Formula	Space group	Case	Method	Mean interatomic distance between titanium and its 12 nearest neighbouring atoms [Å]
ordered Hf$_{0.5}$Ti$_{0.5}$Ir	Pmma, #51	4 + 4 superlattice	r2SCAN	2.804